Simulation summary

According to r²SCAN+rVV10, RbTl₂HgBr₅ in I4/mcm, No. 140 has a main component Vzz of the EFG tensor at Rb of -0.078 ×10²¹ V/m², a Rb quadrupolar coupling magnitude of 0.252 MHz, a highest pure quadrupole resonance frequency of rubidium of 0.126 MHz and a Tl quadrupolar asymmetry parameter ηQ of 0.47.
According to r2SCAN meta-GGA, Pt6AgAuB2 in P6/mmm has a main component Vzz of the EFG tensor at Pt of -7.29 ×10²¹ V/m², a Pt quadrupolar asymmetry parameter ηQ of 0.47, a main component Vzz of the EFG tensor at Au of 5.72 ×10²¹ V/m² and an Au quadrupolar asymmetry parameter ηQ of 0.00.
At the r2SCAN meta-GGA level, Hf6PtBi2 in P-62m shows a main component Vzz of the EFG tensor at Pt of 25.5 ×10²¹ V/m², a Pt quadrupolar asymmetry parameter ηQ of 0.00, a main component Vzz of the EFG tensor at Bi of -2.28 ×10²¹ V/m², a Bi quadrupolar coupling magnitude of 23.3 MHz and a highest pure quadrupole resonance frequency of bismuth of 3.88 MHz.
According to r2SCAN meta-GGA, CoIrAl₂ in P4/mmm, No. 123 has a main component Vzz of the EFG tensor at Co of -0.60 ×10²¹ V/m², a main component Vzz of the EFG tensor at Ir of -2.30 ×10²¹ V/m² and an Ir quadrupolar asymmetry parameter ηQ of 0.00.
According to r2SCAN meta-GGA, Sc5Mg2Ir2Pd in P4/mbm has a main component Vzz of the EFG tensor at Ir of -19.7 ×10²¹ V/m² and an Ir quadrupolar asymmetry parameter ηQ of 0.63.
At the r2SCAN meta-GGA level, Ba₂NiAu in Amm2, No. 38 shows a main component Vzz of the EFG tensor at Au of 20.4 ×10²¹ V/m² and an Au quadrupolar asymmetry parameter ηQ of 0.88.
At the r²SCAN+rVV10 level, MnTeS2 in P2/m shows a main component Vzz of the EFG tensor at Te of -58.4 ×10²¹ V/m² and a Te quadrupolar asymmetry parameter ηQ of 0.25.
According to r2SCAN meta-GGA, La₁₀ZnSi₅ in Fmm2, No. 42 has a main component Vzz of the EFG tensor at Zn of 1.81 ×10²¹ V/m², a Zn quadrupolar asymmetry parameter ηQ of 0.84, a Zn quadrupolar coupling magnitude of 5.34 MHz and a highest pure quadrupole resonance frequency of zinc of 1.45 MHz.